polar orthorhombic (Pca21) ZrO2 with Mg on 6.25% of the cation sites and compensating vacancies on 3.12% of the O sites, (111) film at 0% biaxial strain, one quasi-random Zr30Mg2O62 cell, single domain, axis 1 the long one and 3 along the polarization as counted from fluorite; GGA-PBEsol (remark: not checked against measurements); elastic stiffness coefficient c11 (Voigt notation) 317 GPa; elastic stiffness coefficient c22 (Voigt notation) 363 GPa; elastic stiffness coefficient c33 (Voigt notation) 368 GPa; elastic stiffness coefficient c23 (Voigt notation) 129 GPa; elastic stiffness coefficient c13 (Voigt notation) 100 GPa; elastic stiffness coefficient c12 (Voigt notation) 140 GPa
(Ca, Hf)-codoped w-Al0.67Sc0.33N with Ca on 2.08% and Hf on 2.08% of cation sites, fully relaxed, single Al30Sc16HfCaN48 SQS, single domain; r²SCAN (remark: not checked against measurements); elastic stiffness coefficient c11 (Voigt notation) 300 GPa; elastic stiffness coefficient c12 (Voigt notation) 146 GPa; elastic stiffness coefficient c13 (Voigt notation) 130 GPa; elastic stiffness coefficient c33 (Voigt notation) 202 GPa; elastic stiffness coefficient c44 (Voigt notation) 100 GPa
HfO2 (polar orthorhombic Pca2₁) doped with Sr on 3.12% of the cation sublattice and charge-balanced by vacancies on 1.56% of O sites, (111)-oriented film, ε = +3% (biaxial), one Hf31SrO63 special quasirandom structure, monodomain, x1 along the long cell axis, x3 along P referenced to fluorite; DFT-LDA (remark: not checked against measurements); elastic stiffness coefficient c11 (Voigt notation) 285 GPa; elastic stiffness coefficient c22 (Voigt notation) 371 GPa; elastic stiffness coefficient c33 (Voigt notation) 375 GPa; elastic stiffness coefficient c23 (Voigt notation) 115 GPa; elastic stiffness coefficient c13 (Voigt notation) 88 GPa; elastic stiffness coefficient c12 (Voigt notation) 116 GPa
(Mg, Sn)-codoped w-AlN with Mg on 8.33% and Sn on 8.33% of cation sites, fully relaxed, single Al40Mg4Sn4N48 SQS, single domain; r2SCAN+rVV10 (remark: not checked against measurements); elastic stiffness coefficient c11 (Voigt notation) 368 GPa; elastic stiffness coefficient c12 (Voigt notation) 133 GPa; elastic stiffness coefficient c13 (Voigt notation) 106 GPa; elastic stiffness coefficient c33 (Voigt notation) 337 GPa; elastic stiffness coefficient c44 (Voigt notation) 109 GPa
Al-doped wurtzite Zn0.67Mg0.33O with Al on 8.33% of cation sites and charge-compensating vacancies on 4.17% of cation sites, fully relaxed, single Zn26Mg16Al4O48 SQS, single domain; HSE (remark: not checked against measurements); elastic stiffness coefficient c11 (Voigt notation) 200 GPa; elastic stiffness coefficient c12 (Voigt notation) 106 GPa; elastic stiffness coefficient c13 (Voigt notation) 93 GPa; elastic stiffness coefficient c33 (Voigt notation) 160 GPa; elastic stiffness coefficient c44 (Voigt notation) 46 GPa
wurtzite GaN with 25% Sc on the cation sublattice, (0001) film, εxx = εyy = -1%, single SQS cell (Ga36Sc12N48), single ferroelectric domain; r2SCAN+rVV10 (remark: not checked against measurements); elastic stiffness coefficient c11 (Voigt notation) 312 GPa; elastic stiffness coefficient c12 (Voigt notation) 152 GPa; elastic stiffness coefficient c13 (Voigt notation) 125 GPa; elastic stiffness coefficient c33 (Voigt notation) 292 GPa; elastic stiffness coefficient c44 (Voigt notation) 77 GPa
wurtzite Al0.75Sc0.25N doped with O (6.25% of anion sites), charge-compensated by cation vacancies (2.08% of cation sites), (0001) film, εxx = εyy = +2%, single SQS cell (Al35Sc12N45O3), single ferroelectric domain; r2SCAN+rVV10 (remark: not checked against measurements); elastic stiffness coefficient c11 (Voigt notation) 296 GPa; elastic stiffness coefficient c12 (Voigt notation) 127 GPa; elastic stiffness coefficient c13 (Voigt notation) 117 GPa; elastic stiffness coefficient c33 (Voigt notation) 203 GPa; elastic stiffness coefficient c44 (Voigt notation) 112 GPa
HfO2 (polar orthorhombic Pca2₁) doped with Y on 6.25% of the cation sublattice and charge-balanced by vacancies on 1.56% of O sites, (001)-oriented film, ε = -1% (biaxial), one Hf30Y2O63 special quasirandom structure, monodomain, x1 along the long cell axis, x3 along P referenced to fluorite; r²SCAN (remark: not checked against measurements); elastic stiffness coefficient c11 (Voigt notation) 409 GPa; elastic stiffness coefficient c22 (Voigt notation) 404 GPa; elastic stiffness coefficient c33 (Voigt notation) 412 GPa; elastic stiffness coefficient c23 (Voigt notation) 139 GPa; elastic stiffness coefficient c13 (Voigt notation) 126 GPa; elastic stiffness coefficient c12 (Voigt notation) 170 GPa
(Zn, Zr)-codoped w-GaN with Zn on 16.7% and Zr on 16.7% of cation sites, fully relaxed, single Ga32Zn8Zr8N48 SQS, single domain; HSE (remark: not checked against measurements); elastic stiffness coefficient c11 (Voigt notation) 295 GPa; elastic stiffness coefficient c12 (Voigt notation) 133 GPa; elastic stiffness coefficient c13 (Voigt notation) 112 GPa; elastic stiffness coefficient c33 (Voigt notation) 264 GPa; elastic stiffness coefficient c44 (Voigt notation) 80 GPa
HfO2 (polar orthorhombic Pca2₁) doped with Ba on 3.12% of the cation sublattice and charge-balanced by vacancies on 1.56% of O sites, (001)-oriented film, ε = 0% (biaxial), one Hf31BaO63 special quasirandom structure, monodomain, x1 along the long cell axis, x3 along P referenced to fluorite; r²SCAN (remark: not checked against measurements); elastic stiffness coefficient c11 (Voigt notation) 363 GPa; elastic stiffness coefficient c22 (Voigt notation) 378 GPa; elastic stiffness coefficient c33 (Voigt notation) 383 GPa; elastic stiffness coefficient c23 (Voigt notation) 122 GPa; elastic stiffness coefficient c13 (Voigt notation) 104 GPa; elastic stiffness coefficient c12 (Voigt notation) 133 GPa
polar orthorhombic (Pca21) Hf0.5Zr0.5O2 with Si on 6.25% of the cation sites, (111) film at -2% biaxial strain, one quasi-random Hf15Zr15Si2O64 cell, single domain, axis 1 the long one and 3 along the polarization as counted from fluorite; GGA-PBEsol (remark: not checked against measurements); elastic stiffness coefficient c11 (Voigt notation) 327 GPa; elastic stiffness coefficient c22 (Voigt notation) 382 GPa; elastic stiffness coefficient c33 (Voigt notation) 375 GPa; elastic stiffness coefficient c23 (Voigt notation) 141 GPa; elastic stiffness coefficient c13 (Voigt notation) 112 GPa; elastic stiffness coefficient c12 (Voigt notation) 143 GPa
wurtzite GaN with Y on 33.3% of the cation sites, (0001) film at +2% biaxial strain, one quasi-random Ga32Y16N48 cell, single domain; r2SCAN+rVV10 (remark: not checked against measurements); elastic stiffness coefficient c11 (Voigt notation) 222 GPa; elastic stiffness coefficient c12 (Voigt notation) 117 GPa; elastic stiffness coefficient c13 (Voigt notation) 108 GPa; elastic stiffness coefficient c33 (Voigt notation) 203 GPa; elastic stiffness coefficient c44 (Voigt notation) 73 GPa
wurtzite GaN with Mg on 4.17% of the cation sites and Ge on 4.17% of the cation sites, stress-free, one quasi-random Ga44Mg2Ge2N48 cell, single domain; GGA-PBEsol (remark: not checked against measurements); elastic stiffness coefficient c11 (Voigt notation) 336 GPa; elastic stiffness coefficient c12 (Voigt notation) 126 GPa; elastic stiffness coefficient c13 (Voigt notation) 92 GPa; elastic stiffness coefficient c33 (Voigt notation) 370 GPa; elastic stiffness coefficient c44 (Voigt notation) 89 GPa
polar orthorhombic (space group No. 29) ZrO2 co-substituted with Al (6.25% of cation sites) and Ge (3.12% of cation sites) plus compensating O-site vacancies (1.56% of O sites), cell and ions relaxed to zero stress, single Zr29Al2GeO63 SQS cell, single-domain state, 1 along the long axis, 3 along P measured from the fluorite phase; r2SCAN+rVV10 (remark: not checked against measurements; the polar phase is strongly distorted); elastic stiffness coefficient c11 (Voigt notation) 299 GPa; elastic stiffness coefficient c22 (Voigt notation) 385 GPa; elastic stiffness coefficient c33 (Voigt notation) 396 GPa; elastic stiffness coefficient c23 (Voigt notation) 137 GPa; elastic stiffness coefficient c13 (Voigt notation) 97 GPa; elastic stiffness coefficient c12 (Voigt notation) 123 GPa
HfO2 (polar orthorhombic, No. 29) doped with In and Ta on 12.5% and 12.5% of the cation sites respectively, cell and ions relaxed to zero stress, single Hf24In4Ta4O64 SQS cell, single-domain state, 1 along the long axis, 3 along P measured from the fluorite phase; GGA-PBEsol (remark: not checked against measurements); elastic stiffness coefficient c11 (Voigt notation) 337 GPa; elastic stiffness coefficient c22 (Voigt notation) 379 GPa; elastic stiffness coefficient c33 (Voigt notation) 368 GPa; elastic stiffness coefficient c23 (Voigt notation) 128 GPa; elastic stiffness coefficient c13 (Voigt notation) 100 GPa; elastic stiffness coefficient c12 (Voigt notation) 136 GPa
polar orthorhombic (Pca21) ZrO2 with Gd on 6.25% of the cation sites and Nb on 6.25% of the cation sites, stress-free, one quasi-random Zr28Gd2Nb2O64 cell, single domain, axis 1 the long one and 3 along the polarization as counted from fluorite; DFT-LDA (remark: not checked against measurements); elastic stiffness coefficient c11 (Voigt notation) 387 GPa; elastic stiffness coefficient c22 (Voigt notation) 384 GPa; elastic stiffness coefficient c33 (Voigt notation) 360 GPa; elastic stiffness coefficient c23 (Voigt notation) 131 GPa; elastic stiffness coefficient c13 (Voigt notation) 126 GPa; elastic stiffness coefficient c12 (Voigt notation) 161 GPa
polar o-phase (Pca21) HfO2 containing uncompensated O vacancies at a site concentration of 1.56%, (001) layer strained 0% along both in-plane axes, Hf32O63 cell, single ferroelectric domain, long axis labeled 1, polarized along axis 3 relative to the fluorite structure; r²SCAN (remark: not checked against measurements); elastic stiffness coefficient c11 (Voigt notation) 388 GPa; elastic stiffness coefficient c22 (Voigt notation) 410 GPa; elastic stiffness coefficient c33 (Voigt notation) 397 GPa; elastic stiffness coefficient c23 (Voigt notation) 131 GPa; elastic stiffness coefficient c13 (Voigt notation) 112 GPa; elastic stiffness coefficient c12 (Voigt notation) 149 GPa
titanium-doped Hf0.5Zr0.5O2 in the polar Pca2_1 phase, Ti on 25% of cation sites, cell and ions relaxed to zero stress, single Hf12Zr12Ti8O64 SQS cell, single-domain state, 1 along the long axis, 3 along P measured from the fluorite phase; r2SCAN+rVV10 (remark: not checked against measurements); elastic stiffness coefficient c11 (Voigt notation) 210 GPa; elastic stiffness coefficient c22 (Voigt notation) 361 GPa; elastic stiffness coefficient c33 (Voigt notation) 358 GPa; elastic stiffness coefficient c23 (Voigt notation) 100 GPa; elastic stiffness coefficient c13 (Voigt notation) 33 GPa; elastic stiffness coefficient c12 (Voigt notation) 63 GPa
wurtzite GaN with Mg on 16.7% of the cation sites and Ge on 16.7% of the cation sites, stress-free, one quasi-random Ga32Mg8Ge8N48 cell, single domain; GGA-PBEsol (remark: not checked against measurements); elastic stiffness coefficient c11 (Voigt notation) 309 GPa; elastic stiffness coefficient c12 (Voigt notation) 118 GPa; elastic stiffness coefficient c13 (Voigt notation) 90 GPa; elastic stiffness coefficient c33 (Voigt notation) 329 GPa; elastic stiffness coefficient c44 (Voigt notation) 83 GPa
wurtzite ZnO with 33.3% Mg on the cation sublattice, (0001) film, εxx = εyy = 0%, single SQS cell (Zn32Mg16O48), single ferroelectric domain; r2SCAN+rVV10 (remark: not checked against measurements); elastic stiffness coefficient c11 (Voigt notation) 208 GPa; elastic stiffness coefficient c12 (Voigt notation) 124 GPa; elastic stiffness coefficient c13 (Voigt notation) 110 GPa; elastic stiffness coefficient c33 (Voigt notation) 197 GPa; elastic stiffness coefficient c44 (Voigt notation) 43 GPa
wurtzite AlN with Zn on 12.5% of the cation sites and Sn on 12.5% of the cation sites, stress-free, one quasi-random Al36Zn6Sn6N48 cell, single domain; r2SCAN+rVV10 (remark: not checked against measurements); elastic stiffness coefficient c11 (Voigt notation) 356 GPa; elastic stiffness coefficient c12 (Voigt notation) 134 GPa; elastic stiffness coefficient c13 (Voigt notation) 105 GPa; elastic stiffness coefficient c33 (Voigt notation) 344 GPa; elastic stiffness coefficient c44 (Voigt notation) 99 GPa
wurtzite AlN doped with 8.33% La on the cation sites, with the dopants aligned in continuous columns along the c axis, no external stress, supercell composition Al44La4N48, one polar domain; GGA-PBEsol (remark: not checked against measurements); elastic stiffness coefficient c11 (Voigt notation) 320 GPa; elastic stiffness coefficient c12 (Voigt notation) 134 GPa; elastic stiffness coefficient c13 (Voigt notation) 97 GPa; elastic stiffness coefficient c33 (Voigt notation) 361 GPa; elastic stiffness coefficient c44 (Voigt notation) 89 GPa
ZrO2 (polar orthorhombic Pca2₁) doped with Ba on 3.12% of the cation sublattice and charge-balanced by vacancies on 1.56% of O sites, (001)-oriented film, ε = -2% (biaxial), one Zr31BaO63 special quasirandom structure, monodomain, x1 along the long cell axis, x3 along P referenced to fluorite; DFT-LDA (remark: not checked against measurements); elastic stiffness coefficient c11 (Voigt notation) 429 GPa; elastic stiffness coefficient c22 (Voigt notation) 354 GPa; elastic stiffness coefficient c33 (Voigt notation) 376 GPa; elastic stiffness coefficient c23 (Voigt notation) 134 GPa; elastic stiffness coefficient c13 (Voigt notation) 141 GPa; elastic stiffness coefficient c12 (Voigt notation) 193 GPa
wurtzite AlN with 16.7% Nd on the cation sublattice, fully relaxed, single Al40Nd8N48 SQS, single domain; r2SCAN+rVV10 (remark: not checked against measurements); elastic stiffness coefficient c11 (Voigt notation) 301 GPa; elastic stiffness coefficient c12 (Voigt notation) 135 GPa; elastic stiffness coefficient c13 (Voigt notation) 109 GPa; elastic stiffness coefficient c33 (Voigt notation) 311 GPa; elastic stiffness coefficient c44 (Voigt notation) 85 GPa